wurtzite GaN doped with 8.33% La on the cation sites, stress-free, one quasi-random Ga44La4N48 cell, uniform polarization reversal through the layered hexagonal structure by r2SCAN+rVV10 (remark: this method missed its lab check; real films switch at far lower fields) → intrinsic coercive field for forward switching, from the steepest slope of the energy path 36.0 MV/cm, intrinsic switching field from the maximum slope of the energy path, backward 35.7 MV/cm
InGaZnO4 (amorphous, low density, 5.53 g/cm³), In atom (bonded to 5 O; 3.59 Å from the defect) at interstitial H (charge -1; as a hydroxyl; nearest metals Zn at 2.4 Å, Zn at 2.5 Å, Zn at 2.7 Å, In at 3.2 Å and Ga at 3.3 Å) by HSE06 on r2SCAN geometries (remark: such values missed their lab check, which had only other elements; a learned potential made the glass; it may ionize in a larger cell; metals trap two of the electrons, and in HSE06 such forms are almost never as stable as charge +1; includes a lasting rearrangement of the glass) → C_Q (e²qQ/h) of ¹¹⁵In 207 MHz
isolated system of two neutral aluminum atoms, lowest electronic state found, head-on collision, by centre-of-mass energy by scalar-relativistic PBE0 (remark: not checked against measurements) → distance of closest approach at 1000 eV 0.3667 Å, distance of closest approach at 3000 eV 0.2256 Å
Ru2Al3 (I4/mmm), Al-site vacancy (VAl) by RPBE (remark: the same calculation in r2SCAN missed its lab check on diffusion in compounds; uses lower magnetic states in which it wasn't relaxed) → effective formation energy at 300 °C and exact stoichiometry 2.01 eV
gaseous GaCl(OH), name: chloro(hydroxo)gallium by binary-encounter-Bethe (BEB) theory on Hartree-Fock orbitals with an ωB97M-V threshold (remark: not checked against measurements) → σ_ion (total, electron impact, 10 eV) 0.0798 Å², σ_ion (total, electron impact, 12 eV) 0.259 Å², σ_ion (total, electron impact, 15 eV) 1.06 Å², σ_ion (total, electron impact, 20 eV) 2.81 Å², σ_ion (total, electron impact, 30 eV) 5.13 Å², σ_ion (total, electron impact, 50 eV) 7.12 Å²
InP (indium(III) phosphide), erbium dopant on an indium site, neutral, 1e20 defects/cm³ by PBEsol (partly with r2SCAN force constants) + T-matrix and Boltzmann transport (remark: the same calculation in r2SCAN missed its lab check) → κ_L reduction at 300 K 60 %, thermal resistivity increment ΔW (300 K) 29 m K/kW
amorphous Si2N2O with 1.7 NH2, 3.4 OH and 3.4 NH per nm², etch step (*NH)2(*O)SiF + HF(g) → (*NH)2SiF2 + *OH (HF breaking the Si-O back bond), at the Si that starts bonded to F at 1.59, O at 1.64, N at 1.69 and N at 1.71 Å, whose 1.64 Å bond breaks, 1.18 nm² cell by r2SCAN+rVV10 (remark: not checked against measurements; one patch of a glass that a learned potential made; one site of one small amorphous model; the surface is metastable, as it has a lower form) → reactant adsorption energy (negative if bound) -0.48 eV, relative energy of the product at the best site found (separated reactants as zero) -0.85 eV
O at the Ru(0001)/Ti(0001) coincidence interface, one solute atom per 1.01 nm², matched at 16:13 surface cells, rotated by 13.9°, Ti strained by 2.2% and 2.2% by RPBE (remark: the same calculation in r2SCAN missed its lab check; an idealized interface, with no sites tried inside the Ti; a lower structure may exist; the conductor would break within itself first) → Rice-Wang strengthening energy per solute atom (positive = strengthening, negative = embrittling), solute remaining on the Ti surface -1.51 eV
β-Si3N4 (P63/m), substitutional C impurity at the N site (CN), charge 0, spin 1/2, on the N site with 3 Si at a mean 1.73 Å, about C3h symmetry, nucleus: N with 3 Si at 1.74 Å, 2.84 Å from the atom with the most spin, mean of 2 alike by DD-PBE0 on HSE06 geometries → ¹⁴N isotropic hyperfine coupling constant 7.21 MHz, b(¹⁴N) in A∥ = a + 2b 3.49 MHz, ¹⁴N nuclear quadrupole coupling constant -1.97 MHz, integrated spin magnetization in the atom's Voronoi volume 0.062 electrons
exchange reaction IrF6(g) + BCl3(g) → IrClF5(g) + BCl2F(g) by r2SCAN-D4//ωB97X-D3(BJ) (remark: not checked against measurements; strong spin-orbit coupling is left out) → ΔH_r(T = 298 K) -94.1 kJ mol⁻¹
two-atom system of uncharged Zr and Pd in free space, lowest electronic state found, spin-unrestricted by scalar-relativistic r2SCAN → net number of unpaired electrons at 0.3 Å 2, net number of unpaired electrons at 0.35 Å 2, net number of unpaired electrons at 0.5 Å 4, net number of unpaired electrons at 0.6 Å 4, net number of unpaired electrons at 0.8 Å 2, net number of unpaired electrons at 0.9 Å 2
Sb(SiMe3)3 adsorbed on bare Cu(111), coverage 0.67 per nm², intact by r2SCAN+rVV10 → q_ads (Bader, net) 0.26 e, change in surface work function due to the adsorbate -1.46 eV
interstitial H in a stack of amorphous HfO2 between Pt(111) electrodes, 3.0 Å inside the electrode from interface 1, 9.9×10¹³ per cm² by r²SCAN (remark: one site in one model; not checked against measurements) → formation energy with the electron reservoir at the electrode Fermi level and H2 molecules as the atomic reservoir 0.40 eV
an O vacancy near the interface of monoclinic HfO2(001) on amorphous SiO2, 0.6 Å into the amorphous SiO2 from interface 1, at a site bonded to 1 Hf + 1 Si by r²SCAN (remark: one site in one model; the same calculation in HSE06 missed its lab check) → defect effective U parameter centered on charge state +1 -1.43 eV, defect effective U parameter centered on charge state 0 2.11 eV, defect effective U parameter centered on charge state -1 0.34 eV
MoCl4⁺ + H + 2e⁻ channel in electron ionization of gaseous MoHCl4 by ωB97M-V//ωB97X-D3(BJ) (remark: not checked against measurements) → thermochemical threshold at 0 K 10.21 eV
HfZrO4 (Pc), Cu on Hf's site, polar orthorhombic phase, Hf and Zr in alternate (001) planes, charge 0, spin 3/2, about C1 symmetry, nucleus: Cu with 6 O at 1.96 to 2.17 Å, part of the defect and with the most spin by HSE (remark: transition-metal guests' couplings missed their lab check; a lower, rearranged state exists; much of the isotropic part may be the PAW potential's error; the orbital term is left out, and may be large) → isotropic hyperfine coupling constant a_iso for ⁶³Cu -210 MHz